Formula; Space group; System; Theory; Remark; Result
indium gallium zinc oxide; P2/m, monoclinic; Zn antisite on the Ga site adjacent to the Ga vacancy, an ordered alloy; HSE; "the host may rearrange around Zn_Ga–v_Ga(+2); Zn_Ga–v_Ga(+2) has rearranged away from the named sites; the host may rearrange around v_Ga(0); v_Ga can rearrange into a lower defect"; binding energy (positive if they attract) (Fermi level at the valence band's top) 1.82 eV
ZnNa₂S₂; Ibam, orthorhombic; neutral Zn vacancy, Zn-rich; r²SCAN; -; change of net moment 0.0 μB
Mg₂Ca₂GeSi; P4mm, tetragonal; Li replacing Mg, in the growth that favours it most; r2SCAN with HSE06 band edges; -; formation energy with Fermi level in mid gap -0.13 eV
CuYLaSi₃; Fmmm, orthorhombic; (010) face, top layer LaY, then CuSi₃; r²SCAN; -; work function 3.35 eV